Calculated properties

| Formula | Case | Functional | Remark | Result |
|---|---|---|---|---|
| gas-phase dissociative ionization e⁻ + NbCl5(NCMe) → NbCl4(NCMe) + Cl⁺ + 2 e⁻ | NCMe: acetonitrile | PBE0-D3(BJ)//ωB97X-D3(BJ) | not checked against measurements | E_th (thermochemical, 0 K) 15.81 eV |
| GaAs (gallium arsenide) | complex formed by a zinc-on-gallium substitution and an arsenic vacancy, net spin 1 μB at charge -1 and 0 μB at charge -2 | hybrid DFT (HSE06) | one charge is never the lowest (negative U); one vibration describes it poorly; such barriers missed their lab check, and real ones can be far lower | E_b,n (classical, CC diagram, q = -1 before capture) 0.05 eV; Marcus barrier for conduction-band electron capture by the -1 charge state 0.02 eV |